Calculated properties

MnRuIrGa (space group R3m)
functional: SevenNet-l3i5 (machine-learned potential)
volume: 14 Å³/atom

Ta2WGe2 (space group P4/mbm), +3% (001) biaxial strain, out-of-plane dimension fixed
functional: r2SCAN
⟨dNN⟩: 2.654 Å
smallest first-neighbour distance of tungsten: 2.663 Å
longest W bond length in the first coordination shell: 2.663 Å